First-principles data

Q: What does DFT (r2SCAN) give for PbPt5Ge (space group P4/mmm, tetragonal)?
A: The volumetric mass density is 17.64 g/cm^3, the formation energy with respect to competing phases is 10 meV atom⁻¹, the atomisation energy per atom is 5.28 eV/atom and the DOS at EF is 0.12 per eV per atom.

Q: What does DFT (PBE) give for CdCaN (space group P4/nmm, tetragonal)?
A: The volumetric mass density is 5.12 g/cm^3, the formation energy with respect to competing phases is 46 meV atom⁻¹, the atomisation energy per atom is 3.05 eV/atom and the DOS at EF is 0.44 per eV per atom.

Q: What does r²SCAN+rVV10 give for Pb2PoSe (space group R-3m, rhombohedral)?
A: The volumetric mass density is 8.99 g/cm^3, the formation energy with respect to competing phases is 18 meV atom⁻¹ and the atomisation energy per atom is 3.32 eV/atom.

Task: estimate the DFT (r2SCAN) result for Pb2Rb2Si4O11 (space group P-1, triclinic).
Answer: volumetric mass density 4.52 g/cm^3 and atomisation energy per atom 5.54 eV/atom

Task: estimate the r²SCAN+rVV10 result for SiB3N3H4 (space group P21/c, monoclinic).
Answer: volumetric mass density 1.52 g/cm^3, formation energy with respect to competing phases 8 meV atom⁻¹ and atomisation energy per atom 5.08 eV/atom

Task: estimate the r²SCAN+rVV10 result for K6HCl3 (space group R3m).
Answer: volumetric mass density 1.55 g/cm^3, formation energy with respect to competing phases 33 meV atom⁻¹, atomisation energy per atom 2.58 eV/atom and DOS at EF 0.16 per eV per atom

Task: estimate the DFT (r2SCAN) result for CuCaN (space group Pnma, orthorhombic).
Answer: volumetric mass density 4.45 g/cm^3, atomisation energy per atom 4.01 eV/atom and DOS at EF 0.281 per eV per atom

Q: What does DFT (r2SCAN) give for Hf2Zr3Ir3H (space group P63/mcm)?
A: The volumetric mass density is 12.98 g/cm^3, the formation energy with respect to competing phases is 26 meV atom⁻¹, the atomisation energy per atom is 6.77 eV/atom and the DOS at EF is 0.89 per eV per atom.

Task: estimate the DFT (r2SCAN) result for YLi9 (space group P4/nmm, tetragonal).
Answer: volumetric mass density 1.13 g/cm^3, formation energy with respect to competing phases 17 meV atom⁻¹, atomisation energy per atom 1.82 eV/atom and DOS at EF 0.53 per eV per atom

Task: estimate the DFT (r2SCAN) result for AuSbI3Br (space group P21).
Answer: volumetric mass density 5.28 g/cm^3 and atomisation energy per atom 2.16 eV/atom

Q: What does r²SCAN+rVV10 give for BiBa2F4 (space group R3m, rhombohedral)?
A: The volumetric mass density is 5.83 g/cm^3, the formation energy with respect to competing phases is 61 meV atom⁻¹ and the atomisation energy per atom is 5.04 eV/atom.

Q: What does DFT (r2SCAN) give for SnSr3Te4 (space group I4/mmm, tetragonal)?
A: The volumetric mass density is 5.07 g/cm^3, the formation energy with respect to competing phases is 24 meV atom⁻¹ and the atomisation energy per atom is 3.79 eV/atom.